Simulation summary

With HSE06 with spin-orbit coupling, we obtain for Bi₄O₇ in P-1, triclinic an excess of the least direct gap over the band gap by HSE06 with spin-orbit coupling of 0.13 eV and a narrowing of HSE06's band gap by spin-orbit coupling of 0.05 eV.
With r2SCAN, against HSE06's band edges, we obtain for a substitutional Ag impurity at the Al site (Ag_Al) in ZnAlPS in R3m, rhombohedral a defect's deepest level, from the nearer band edge of 1.11 eV.
Calculations on a neutral Co vacancy in MnCo8 in I4/mmm with r2SCAN meta-GGA yield an energy of a vacancy of the most electronegative element of 1.77 eV and a change of the net moment by a vacancy of -1.3 μB.
Calculations on MgZnTeSe in R3m, rhombohedral with evGW0 yield a computed band gap of 3.23 eV.
Calculations on BiIn₃Se₂ in I4/mmm, tetragonal with r2SCAN+rVV10 yield a formation energy of -0.39 eV per atom.
With r2SCAN+rVV10, we obtain for Sc₃Sb₂ in P4/nmm, tetragonal a density of 5.25 g/cm³, an energy above competing phases of 21 meV/atom, a cohesive energy of 4.65 eV/atom and a states at Fermi level of 0.41 per eV per atom.
Calculations on orthorhombic GeS with r2SCAN+rVV10 yield a formation energy of -0.28 eV per atom. As measured, it has a formation enthalpy of -69 kJ/mol, or -0.358 eV/atom (orthorhombic).
Calculations on the (110) surface of TiRuGe in Ima2 with r2SCAN meta-GGA yield a surface energy of 2.08 J/m².
With r2SCAN+U, we obtain for BiNi2ScO6 in R3 a density of 6.83 g/cm³ and an energy above competing phases of 7 meV/atom.
Calculations on BiBe₂₆Se₂₇ in F-43m, cubic with r2SCAN meta-GGA yield a volume of 17.9 Å³ per atom.
Calculations on In(SeO3)(OH) in P-1 with HSE06 hybrid DFT yield a volume of 13.3 Å³ per atom.
With r2SCAN meta-GGA, we obtain for SrAuAs in P6₃/mmc, hexagonal a density of 8.03 g/cm³, an energy above competing phases of -118 meV/atom, a cohesive energy of 3.76 eV/atom and a states at Fermi level of 0.03 per eV per atom.
Calculations on the SiBr₂Cl₂(1 1 -2) surface in C2/c, monoclinic with r2SCAN+rVV10 yield a surface energy of 0.09 J/m².
Calculations on Th(NO3)2(OH)2·2H2O in C2/c with a search for surface states (r2SCAN) (remark: may differ on a face or cut of like energy) yield a computed reach of empty surface states into the gap of 0.01 eV, a computed reach of filled surface states into the gap of 0.10 eV and a computed part of the gap that surface states fill of 0.12 eV.
Calculations on the (010) surface of wolframite-type MnMoO4 in P2/c with r2SCAN+rVV10 yield a semilocal electron affinity of 4.25 eV and a semilocal ionisation energy of 5.39 eV.
Calculations on SrPd₃In₂ in P6/mmm, hexagonal with r2SCAN+rVV10 yield a formation energy of -0.69 eV per atom.
With r2SCAN meta-GGA, we obtain for the AgIn₅S₈(0 0 1) surface in Pmma, orthorhombic a surface energy of 0.45 J/m².
With r2SCAN+rVV10, we obtain for Y₄ZnTe₃ in R-3m, rhombohedral a density of 5.96 g/cm³, an energy above competing phases of 74 meV/atom, a cohesive energy of 4.56 eV/atom and a states at Fermi level of 0.57 per eV per atom.
Calculations on Cu₁₆Zn₈Sn₇WS₃₂ in I-4, tetragonal with r2SCAN meta-GGA yield a volume of 19.7 Å³ per atom.
Calculations on Ga7Sn8WF40 in P-1 with r2SCAN meta-GGA yield a bulk modulus of 25 GPa.
Calculations on ThSiO4 in P21/c with HSE06 hybrid DFT yield a computed least direct gap of 7.08 eV.
Calculations on CoAl₇Ru₈O₃₂ in P-1, triclinic with HSE06 hybrid DFT yield a computed band gap of 1.69 eV.
Calculations on KV₃Si₂O₉ in P6₃/mmc, hexagonal with r2SCAN+U yield a volume of 12.7 Å³ per atom.
Calculations on Ca2SnS4 in Pnma with r2SCAN meta-GGA yield a magnetic moment of 0.00 μB per atom.